Simulation summary

## Ru(CO)4* → Ru(CO)3* + CO* on Ru(0001) precovered with 3.9 H atoms/nm², 1.02 nm² of surface per periodic cell
rev-vdW-DF2 results
remark: this method missed its lab check on clean surfaces' barriers; the search may have missed a lower arrangement of the layer; an earlier saddle may be higher
Ea,app (from the gas-phase reactant): -3.81 eV

## elementary step SiCl3N(C(CH3)(NCH3))(CH3)* → SiCl3* + Me-amd* over Ni-terminated δ-Ni2Si(100) in the b < a < c setting, Me-amd: N,N'-dimethylacetamidinate
RPBE//rev-vdW-DF2 results
remark: DFT didn't follow the whole path; further bonds break past the saddle
Ea,app (from the gas-phase reactant): 0.90 eV

## reaction Ti(CH3)2Cp2* → Ti(CH3)2(Cp)* + (Cp)* on Si-terminated C54-TiSi2(111)
RPBE//rev-vdW-DF2 results
remark: a much lower path may exist; DFT didn't follow the whole path
Ea,app (from the gas-phase reactant): 1.91 eV

## formation of Al* and Br* from AlBr* on an Al3Ta(110) slab with Al termination
r2SCAN+rVV10//rev-vdW-DF2 results
remark: the same calculation in rev-vdW-DF2 missed its lab check; the saddle is mainly another motion than the bond's breaking
Ea,app (from the gas-phase reactant): -1.72 eV

## the reaction Ir(EtCp)(chd)* → Ir(chd)* + (EtCp)* on Ir(111) precovered with 1.2 (EtCp) per nm², 1.61 nm² cell, chd: 1,3-cyclohexadiene
rev-vdW-DF2 results
remark: this method missed its lab check on clean surfaces' barriers; any barrier to entering the layer is left out; DFT didn't follow the whole path; the saddle is mainly another motion than the bond's breaking
Ea,app (from the gas-phase reactant): -0.30 eV

## AlClI2(ads) → AlI2(ads) + Cl(ads) on RhAl(110) with mixed Al/Rh termination
optB88-vdW//rev-vdW-DF2 results
remark: the same calculation in rev-vdW-DF2 missed its lab check; the saddle has no imaginary mode on a rigid slab
Ea,app (from the gas-phase reactant): -2.39 eV

## reaction Rh(acac)(cod)* → Rh(cod)* + acac* on Rh(111) precovered with 3.8 NH per nm², 1.57 nm² cell, acac: acetylacetonate, cod: 1,5-cyclooctadiene
rev-vdW-DF2 results
remark: this method missed its lab check on clean surfaces' barriers; any barrier to entering the layer is left out; DFT didn't follow the whole path
Ea,app (from the gas-phase reactant): -1.57 eV

## SiCl4* → SiCl3* + Cl* on O-precovered, Si-terminated tetragonal MoSi2(112) (12.1 O/nm²), 1.24 nm² of surface per periodic cell
rev-vdW-DF2 results
remark: this method missed its lab check on clean surfaces' barriers; the layer has a lower arrangement that the search missed; the surface itself rearranges; may include a further rebuilding of the surface
Ea,app (from the gas-phase reactant): 0.85 eV
difference in gas-referenced transition-state energy between the covered and clean surfaces (covered − clean): 0.44 eV

## AlH2Cl(ads) → AlHCl(ads) + H(ads) on IrAl(110) with mixed Al/Ir termination
r2SCAN+rVV10//rev-vdW-DF2 results
remark: the same calculation in rev-vdW-DF2 missed its lab check
Ea,app (from the gas-phase reactant): -4.08 eV

## SiI4_ads → SiI3_ads + I_ads on silicon-terminated NiSi2(111)
optB88-vdW//rev-vdW-DF2 results
remark: the same calculation in rev-vdW-DF2 missed its lab check
Ea,app (from the gas-phase reactant): -1.06 eV

## the reaction MoCl5* → MoCl4* + Cl* on Mo(110) precovered with 10.7 H per nm², 1.12 nm² cell
r2SCAN+rVV10//rev-vdW-DF2 results
remark: the same calculation in rev-vdW-DF2 missed its lab check on clean surfaces' barriers; the saddle has no imaginary mode on a rigid slab; the layer rearranges into a higher form than its reference, and a lower one may exist
Ea,app (from the gas-phase reactant): -5.17 eV

## reaction Ni(acac)2* → Ni(CH3C(O)CC(CH3)O)(acac)* + H* on Al/Ni-terminated NiAl(110) precovered with 7.3 CH3 per nm², 1.64 nm² cell, acac: acetylacetonate
RPBE//rev-vdW-DF2 results
Ea,app (from the gas-phase reactant): 4.54 eV